Calculated properties

LDA run on CoNiSi4 (space group P4/mmm) (remark: doubtful: it includes the strain energy of another functional's geometry) finished: mixing energy relative to CoSi2 and NiSi2 in the Fm-3m structure = -42.12 meV/atom